MnCo (space group #221) (+1.2% biaxial strain in the (110) plane) was studied in DFT-HSE06 (remark: doubtful), where its lowest optical phonon at the zone centre (negative if imaginary) equals 228.1 cm⁻¹.

La2AlNiO6 (space group #12) was studied in SevenNet-0 (machine-learned potential), where its highest zone-centre vibration of the computed cell equals 595.0 cm⁻¹.

half-Heusler ZrPtSn was studied in HSEsol, where its calculated smallest direct gap equals 2.145 eV.

Cs2LiInCl6 (space group #164) (+0.75% uniaxial strain along [1-100]) was studied in DFT-HSE06, where its lattice constant a equals 7.470 Å, its lattice constant c equals 6.297 Å, its density equals 3.293 g/cm³, its mean distance to the nearest neighbour equals 2.767 Å, its shortest distance from Cl to its first shell of neighbours equals 2.523 Å and its longest distance from Cl to its first shell of neighbours equals 2.590 Å.

Within DFT-r2SCAN, CsKIn2Pb2 (space group #99) is found to have a lattice constant a of 4.980 Å, a lattice constant c of 9.306 Å, a density of 5.872 g/cm³, a mean distance to the nearest neighbour of 3.314 Å, a shortest distance from In to its first shell of neighbours of 3.103 Å and a longest distance from In to its first shell of neighbours of 3.132 Å.

Rb4IBr3F4 (space group #38) was studied in DFT-HSE06, where its highest zone-centre vibration of the computed cell equals 288.4 cm⁻¹ and its energy of mixing from RbBrF and RbIF in the I4/mmm structure equals -7.102 meV/atom.

Ti6Al2InN3 (space group #12) was studied in SevenNet-0 (machine-learned potential), where its transverse speed of sound in a polycrystal equals 3.244 km/s and its elastic Debye temperature equals 452.8 K.

Within vdW-DF2, SrSnSeO6 (space group #149) is found to have a calculated smallest direct gap of 1.586 eV.

NaLiSe (space group #166) was studied in SCAN0, where its calculated smallest direct gap equals 4.729 eV.

BaRuIrAs2 (space group #119) was studied in PBEsol+DMFT, where its largest lasting moment of a d shell in the paramagnet equals 0.046 μB, its largest instantaneous moment of a d shell equals 1.456 μB and its mass enhancement of the quasiparticles equals 1.043.

Within MS2, ZrRu2Sb (space group P4/mmm) is found to have a volume of 16.6 Å³ per atom.

Within optB86b-vdW, Ag3Te (space group #221) is found to have a density of states within about 0.2 eV of the Fermi level of 0.229 states/eV per atom and a mean Fermi velocity of 10.46 10⁵ m/s.